Computed values

Formula; Symmetry; Case; Method; Remark; Result
intermetallic NbW(010) slab; Cmmm; 11.3 Å film; GGA-PBEsol; -; mean density of states in a window of roughly ±0.2 eV centred on E_F 0.806 states/eV per atom
intermetallic RuZn₃; -; film with its surfaces parallel to the (100) planes, about 7 Å thick, with Ag for the outermost Zn; r²SCAN; -; "mean density of states in a window of roughly ±0.2 eV centred on E_F 0.414 states/eV per atom; degree of spin polarisation around E_F -5.00 %; largest single-site spin moment (m_max) 1.267 μ_B"
intermetallic SrPd₂GaSn(100) slab; P4/nmm; 4.6 Å film; GGA-PBEsol; -; mean density of states in a window of roughly ±0.2 eV centred on E_F 0.492 states/eV per atom
Zr2AuC; Cmcm; (001) surface, 9.3 Å film; HSE; -; mean density of states in a window of roughly ±0.2 eV centred on E_F 0.592 states/eV per atom
intermetallic Au₃Cu; -; film with its surfaces parallel to the (0001) planes, about 12 Å thick ({0001} on the underlying hexagonal axes), with Zn for the outermost Au; HSE; doubtful; mean density of states in a window of roughly ±0.2 eV centred on E_F 0.291 states/eV per atom
intermetallic SrMg₂Ag₄; -; film with its surfaces parallel to the (100) planes, about 11 Å thick (on the ordered crystal's own axes), with Au for the outermost Ag; HSE; doubtful; mean density of states in a window of roughly ±0.2 eV centred on E_F 0.384 states/eV per atom
MgNbCo2; -; (110) film, about 9 Å thick; HSE; -; "mean density of states in a window of roughly ±0.2 eV centred on E_F 0.438 states/eV per atom; degree of spin polarisation around E_F -9.43 %; largest single-site spin moment (m_max) 1.647 μ_B"
YZrHCl(11-20) slab; R3m; 5.3 Å film; GGA-PBEsol; -; mean density of states in a window of roughly ±0.2 eV centred on E_F 1.024 states/eV per atom
ZrIrAs; P-6m2; (11-20) surface, 10.8 Å film; DFT-LDA; -; mean density of states in a window of roughly ±0.2 eV centred on E_F 0.471 states/eV per atom
RhZn2Ga; P63/mmc; (0001) surface, 15.8 Å film; r²SCAN+D3(BJ); -; mean density of states in a window of roughly ±0.2 eV centred on E_F 0.453 states/eV per atom
silver selenide (Ag₅Se); P-62m; (10-10) face, 13.1 Å film; GGA-PBEsol; doubtful; mean density of states in a window of roughly ±0.2 eV centred on E_F 0.315 states/eV per atom
intermetallic Zr₂AuAg(110) slab; P4mm; 7.4 Å film; GGA-PBEsol; -; mean density of states in a window of roughly ±0.2 eV centred on E_F 0.901 states/eV per atom